DFT results

crystal & symmetry & method & mean atomic volume [A^3/atom] \\
\hline
NbRuO4 & Cmmm & PET-MAD-S 1.6 (machine-learned potential) & 11.1 \\